crystal & space group & method & result \\
\hline
NbPZr & I4/mmm & PBEsol & elastic stiffness c33 350.1 GPa; elastic stiffness c44 85.37 GPa; ν$_{H}$ 0.322 \\
SrAuO2 & P4/mmm & r²SCAN & elastic stiffness c33 134.8 GPa; elastic stiffness c44 25.31 GPa; ν$_{H}$ 0.308; aggregate compressional wave velocity V$_{P}$ 4.520 km s⁻¹; transverse acoustic velocity v$_{T}$ in polycrystalline form 2.383 km s⁻¹; θ$_{D}$ from the mean sound velocity 320.4 K \\
BaO$_{2}$Sc$_{2}$ & I4/mmm & BLYP & elastic stiffness c33 45.25 GPa; elastic stiffness c44 8.30 GPa; ν$_{H}$ 0.287; aggregate compressional wave velocity V$_{P}$ 4.351 km s⁻¹; transverse acoustic velocity v$_{T}$ in polycrystalline form 2.380 km s⁻¹; θ$_{D}$ from the mean sound velocity 270.1 K \\
Ge$_{2}$LuNbO$_{8}$ & I$\bar{4}$ & PBEsol & elastic stiffness c33 286.8 GPa; elastic stiffness c44 59.98 GPa; ν$_{H}$ 0.333; aggregate compressional wave velocity V$_{P}$ 6.621 km s⁻¹; transverse acoustic velocity v$_{T}$ in polycrystalline form 3.312 km s⁻¹; θ$_{D}$ from the mean sound velocity 507.4 K \\